| Crystal | Symmetry | Method | Result |
|---|---|---|---|
| hexagonal CuLaSi | P63/mmc, hexagonal | r2SCAN | resistivity at 300 K of a square wire 8 nm wide in r2SCAN, with any correction for spin-orbit coupling 68.3 μΩ cm; Drude lifetime of the electrons at 300 K in r2SCAN, with any correction for spin-orbit coupling 17.7 fs; phonon-limited resistivity at 77 K by Ziman's formula in r2SCAN, with any correction for spin-orbit coupling 7.76 μΩ cm; plasma energy in r2SCAN, with any correction for spin-orbit coupling 2.37 eV; rise of the phonon-limited resistivity with temperature at 300 K 0.364 % per K; ratio of the highest to the lowest resistivity by direction in r2SCAN, with any correction for spin-orbit coupling 3.69 |
| tetragonal TcNbZr | I4mm, tetragonal | r2SCAN | resistivity at 300 K of a square wire 8 nm wide in r2SCAN, with any correction for spin-orbit coupling 18.6 μΩ cm; Drude lifetime of the electrons at 300 K in r2SCAN, with any correction for spin-orbit coupling 13.4 fs; phonon-limited resistivity at 77 K by Ziman's formula in r2SCAN, with any correction for spin-orbit coupling 1.55 μΩ cm; plasma energy in r2SCAN 5.61 eV; rise of the phonon-limited resistivity with temperature at 300 K in r2SCAN, with any correction for spin-orbit coupling 0.370 % per K; ratio of the highest to the lowest resistivity by direction in r2SCAN, with any correction for spin-orbit coupling 2.15 |
| cubic Ti2C | - | r2SCAN | resistivity at 300 K of a square wire 8 nm wide in r2SCAN, with any correction for spin-orbit coupling 47.9 μΩ cm; Drude lifetime of the electrons at 300 K in r2SCAN, with any correction for spin-orbit coupling 24.0 fs; phonon-limited resistivity at 77 K by Ziman's formula in r2SCAN, with any correction for spin-orbit coupling 1.91 μΩ cm; plasma energy in r2SCAN, with any correction for spin-orbit coupling 2.73 eV; rise of the phonon-limited resistivity with temperature at 300 K in r2SCAN, with any correction for spin-orbit coupling 0.445 % per K; ratio of the highest to the lowest resistivity by direction in r2SCAN, with any correction for spin-orbit coupling 1.00 |
| VMo2C2 | R-3m | r2SCAN | resistivity at 300 K of a square wire 8 nm wide in r2SCAN, with any correction for spin-orbit coupling 32.3 μΩ cm; Drude lifetime of the electrons at 300 K in r2SCAN, with any correction for spin-orbit coupling 6.3 fs; phonon-limited resistivity at 77 K by Ziman's formula in r2SCAN, with any correction for spin-orbit coupling 3.21 μΩ cm; plasma energy in r2SCAN, with any correction for spin-orbit coupling 5.14 eV; rise of the phonon-limited resistivity with temperature at 300 K in r2SCAN, with any correction for spin-orbit coupling 0.409 % per K; ratio of the highest to the lowest resistivity by direction in r2SCAN, with any correction for spin-orbit coupling 2.08 |